Calculated properties

Compound  Space group  Case  Theory  Result
Y3InS6  Pnnm  -  HSE  magnetic moment 0.0 Bohr magnetons per atom
Mo2ZnO7  P21  (010) surface  r²SCAN  γ_surf 0.2 J m⁻²